substitutional Ga on Si site 3 (2 Ti and 4 Si neighbors) in layer 2 of the a-Ti0.50Si0.50/Si interface (sample 14) / r2SCAN (VASP, relaxed, k points: 4) / energy change on segregation from the bulk -1.27 eV / change in n-type Schottky barrier height 0.08 eV / excess volume introduced by the dopant 2.60 Å^3
Sn for Si in plane 1 (site 2, with 2 Ti and 2 Si as neighbours) at a contact of amorphous Ti0.50Si0.50 on Si, sample 10 / r2SCAN (our DFT code, unrelaxed, k points: 2, spin orbit: False) / energy change on segregation from the bulk -0.91 eV / change in n-type Schottky barrier height -0.006 eV
phosphorus impurity in a cavity of the amorphous Ti0.50(Si,Ge)0.50 overlayer at its contact with the Si0.5Ge0.5 substrate (site 1, neighbouring 1 Ti, 2 Ge and 4 Si, sample 14) / HSE06 with spin–orbit coupling / energy change on segregation from the bulk 0.8 eV / change in n-type Schottky barrier height 0.014 eV
arsenic impurity in a cavity of the amorphous Ti0.50(Si,Ge)0.50 overlayer at its contact with the Si0.5Ge0.5 substrate (site 3, neighbouring 3 Ti, 2 Ge and 2 Si, sample 17) / r2SCAN (VASP, relaxed, k points: 4) / energy change on segregation from the bulk -0.73 eV / change in n-type Schottky barrier height 0.120 eV / excess volume introduced by the dopant 14.0 Å^3
sample 3 of Si0.5Ge0.5 contacted by amorphous Ti0.33(Si,Ge)0.67 with the Si atom at site 1 of plane 2 (adjacent to 2 Ge and 2 Si) replaced by Al / HSE06 with spin–orbit coupling / energy change on segregation from the bulk -0.23 eV / change in n-type Schottky barrier height 0.411 eV
substitutional B on Si site 4 (1 Ti and 4 Si neighbors) in layer 2 of the a-Ti0.50Si0.50/Si interface (sample 7) / r2SCAN (our DFT code, unrelaxed) / energy change on segregation from the bulk -0.31 eV / change in n-type Schottky barrier height 0.208 eV
S-for-Si substitution at plane 3, site 2 (4-fold coordinated by Si) in a-Ti0.50Si0.50-on-Si contact sample 21 / r2SCAN (VASP, relaxed) / energy change on segregation from the bulk -1.33 eV / change in n-type Schottky barrier height -0.555 eV / excess volume introduced by the dopant -0.00499 Å^3
substitutional Ga on Si site 3 (2 Ge and 2 Si neighbours) in plane 2 of the a-Ti0.50(Si,Ge)0.50/Si0.5Ge0.5 contact (wide sample 6) / r2SCAN (VASP, relaxed, k points: 3) / energy change on segregation from the bulk -0.28 eV / change in n-type Schottky barrier height 0.177 eV / excess volume introduced by the dopant 0.441 Å^3
P for Si in plane 2 (site 4, with 1 Ni, 2 Ge and 2 Si as neighbours) at a contact of amorphous Ni0.50(Si,Ge)0.50 on Si0.5Ge0.5, sample 4 / r2SCAN (our DFT code, on VASP's structure, k points: 4) / energy change on segregation from the bulk -1.04 eV / change in n-type Schottky barrier height -0.105 eV
Se-doped a-Ti0.50Si0.50/Si contact (wide sample 3, dopant on Si site 6 in the film, next to 7 Ti + 2 Si) / r2SCAN (VASP, relaxed, k points: 3) / energy change on segregation from the bulk -1.18 eV / change in n-type Schottky barrier height 0.028 eV / excess volume introduced by the dopant 8.47 Å^3
Sn-for-Si substitution at plane 3, site 3 (4-fold coordinated by Si) in a-Mo0.33Si0.67-on-Si contact sample 2 / r2SCAN (VASP, unrelaxed, k points: 4, spin orbit: False) / energy change on segregation from the bulk -0.16 eV / change in n-type Schottky barrier height -0.01 eV
As for Si in the film (site 8, with 6 Ti and 2 Si as neighbours) at a contact of amorphous Ti0.62Si0.38 on Si, sample 1 / r2SCAN (our DFT code, on VASP's structure, k points: 4) / energy change on segregation from the bulk -0.67 eV / change in n-type Schottky barrier height -0.013 eV
P-doped a-Ti0.50Si0.50/Si contact (wide sample 5, dopant on Si site 19 in the film, next to 7 Ti + 2 Si) / HSE06 with spin–orbit coupling / energy change on segregation from the bulk -0.93 eV / change in n-type Schottky barrier height 0.007 eV
selenium dopant occupying the silicon position next to 3 Ge and 1 Si (site 1) within amorphous Ti0.50(Si,Ge)0.50 in contact with Si0.5Ge0.5 (wide sample 1) / HSE06 with spin–orbit coupling / energy change on segregation from the bulk -2.35 eV / change in n-type Schottky barrier height -0.197 eV
Sb for Si in plane 3 (site 1, with 3 Ge and 1 Si as neighbours) at a contact of amorphous Ti0.50(Si,Ge)0.50 on Si0.5Ge0.5, sample 7 / r2SCAN (VASP, relaxed, k points: 4, spin orbit: False) / energy change on segregation from the bulk -0.48 eV / change in n-type Schottky barrier height -0.825 eV / excess volume introduced by the dopant 8.26 Å^3
boron impurity occupying germanium site 3 in plane 4, surrounded by 2 Ge and 2 Si, at an amorphous Ti0.50(Si,Ge)0.50 contact on Si0.5Ge0.5 (sample 1) / r2SCAN (our DFT code, unrelaxed, k points: 4) / energy change on segregation from the bulk -0.22 eV / change in n-type Schottky barrier height 0.787 eV
C substituting for Si in atomic layer 1 (site 1, coordinated by 1 Ti, 1 Ge and 3 Si) in sample 17 of an amorphous Ti0.50(Si,Ge)0.50 contact on Si0.5Ge0.5 / HSE06 with spin–orbit coupling / energy change on segregation from the bulk -0.63 eV / change in n-type Schottky barrier height 0.240 eV
In for Si in plane 1 (site 3, with 4 Ti and 3 Si as neighbours) at a contact of amorphous Ti0.50Si0.50 on Si, sample 3 / HSE06 with spin–orbit coupling / energy change on segregation from the bulk -1.39 eV / change in n-type Schottky barrier height 0.139 eV
Sb-for-Si substitution at plane 2, site 1 (4-fold coordinated by Si) in a-Pt0.50Si0.50-on-Si contact sample 4 / r2SCAN (VASP, relaxed) / energy change on segregation from the bulk -1.00 eV / change in n-type Schottky barrier height -0.382 eV / excess volume introduced by the dopant 8.33 Å^3
As-for-Si substitution at plane 4, site 1 (4-fold coordinated by Si) in a-Co0.50Si0.50-on-Si contact sample 1 / r2SCAN (VASP, unrelaxed, cells: 2, k points: 3, spin: False) / energy change on segregation from the bulk -0.74 eV / change in n-type Schottky barrier height -0.570 eV
indium impurity occupying germanium site 3 in plane 3, surrounded by 2 Ge and 2 Si, at an amorphous Ti0.50(Si,Ge)0.50 contact on Si0.5Ge0.5 (sample 10) / HSE06 with spin–orbit coupling / energy change on segregation from the bulk -0.67 eV / change in n-type Schottky barrier height 0.296 eV
Sb-for-Si substitution at plane 1, site 1 (4-fold coordinated by Si) in a-Ni0.50Si0.50-on-Si contact sample 3 / r2SCAN (our DFT code, on VASP's structure, k points: 4, spin orbit: False) / energy change on segregation from the bulk -1.10 eV / change in n-type Schottky barrier height -0.314 eV
B-for-Si substitution at plane 2, site 2 (4-fold coordinated by Si) in a-Ni0.50Si0.50-on-Si contact sample 3 / r2SCAN (VASP, unrelaxed, k points: 2) / energy change on segregation from the bulk -0.23 eV / change in n-type Schottky barrier height 0.269 eV